Simulation summary

r2SCAN+rVV10 with HSE06 band edges run on orthorhombic ScAlN₂(010) [wurtzite (10-10)] deposited on rhombohedral Al₂O₃(011̄2) finished: valence band discontinuity ΔE_v (positive if higher in the film) = 1.92 eV, conduction band discontinuity ΔE_c (positive if higher in the film) = -2.07 eV